DFT results

| compound | symmetry | system | functional | remark | EA [eV] |
|---|---|---|---|---|---|
| Cs2LiFeCl6 | Fm-3m | (1 1 0)-oriented surface, 14.1 Å thin film | DFT-r2SCAN | not the ground state | 5.65 |